Computed values

We ran r²SCAN on Mn4WNb5 [P4/mmm, tetragonal] and found that its g(E_F) is 0.54 per eV per atom. We ran r²SCAN on Mo2Sc5C7 [Cmmm, orthorhombic] and found that its absorption cross section per unit volume of a small sphere in water from 400 to 700 nm is 12 μm²/μm³ and its absorption cross section per unit volume of a small sphere in water from 700 to 1350 nm is 5.9 μm²/μm³. When Y3CS2 [C2/m] is calculated with r²SCAN, the n(Y 4d) per atom summed over filled states is 2.0, the n(C 2p) per atom summed over filled states is 3.4, the carbon 2p band centre (filled states only, Fermi level at zero) is -2.30 eV, the n(S 3p) per atom summed over filled states is 4.7 and the sulfur 3p band centre (filled states only, Fermi level at zero) is -5.04 eV. We ran r2SCAN+rVV10 on SnCuAg2Se3S [Cm, monoclinic] and found that its spectral reflectance R(λ) at 450 nm is 19 %, its spectral reflectance R(λ) at 550 nm is 20 %, its spectral reflectance R(λ) at 633 nm is 26 % and its spectral reflectance R(λ) at 650 nm is 26 %. When CuAgAsO4 [I-4, tetragonal] is calculated with r2SCAN shifted to the HSE06 gap, the long-wavelength refractive index is 2.05, the electronic dielectric constant is 4.22, the RI at 589 nm is 2.23, the long-wavelength birefringence is 0.228, the refractive-index anisotropy at 589 nm is 0.356 and the Abbe coefficient is 5.0. We ran HSE06 on Ti2Ca3Si4O14 [C2/c, monoclinic] and found that its computed minimum direct band gap is 2.57 eV. We ran HSE06 on C8H3Cl2CuNO4 [P21/c] and found that its max. abs. magnetic moment per Cu atom (within atomic spheres) is 0.78 μ_B. When FrGaO2 [Ima2] is calculated with r²SCAN, the n(Ga 4s) per atom summed over filled states is 0.5, the centroid of the occupied Ga 4s PDOS (E_VBM = 0) is -5.42 eV, the n(Ga 4p) per atom summed over filled states is 0.9, the centroid of the occupied Ga 4p PDOS (E_VBM = 0) is -3.25 eV, the n(O 2p) per atom summed over filled states is 5.1 and the centroid of the occupied O 2p PDOS (E_VBM = 0) is -1.31 eV. When HgCuTeCl [Pbam, orthorhombic] is calculated with r2SCAN+rVV10, the electric field gradient V_zz at Cl is 7.34 ×10²¹ V/m², the η of the EFG at Cl is 0.01, the unsigned quadrupole coupling constant (QCC) of Cl is 14.5 MHz and the position of the highest-frequency peak in the chlorine NQR spectrum is 7.25 MHz. When Rb4Fe3F12 [C2/m] is calculated with HSE06, the computed minimum direct band gap is 4.30 eV. When Al3Ti12Sb [Pmmm, orthorhombic] is calculated with r²SCAN, the worst-axis ρ_0λ is 20.4 ×10⁻¹⁶ Ω m² and the transport spin polarisation is 14 %. We ran r²SCAN on Ga3AuY2 [Cm, monoclinic] and found that its N(E_F) with SOC is 0.45 per eV per atom.